DFT results

formula	symmetry	functional	remark	formation enthalpy [eV/atom]
HfTiWN3	#107	WC	doubtful: it includes the strain energy of another functional's geometry	-1.24
CaPt3Si	#107	DFT-r2SCAN	-	-1.02